DFT results

When K2CuIn3Se6 in C2/c, No. 15 is calculated with BEEF-vdW, the ΔEf is -0.77 eV/atom.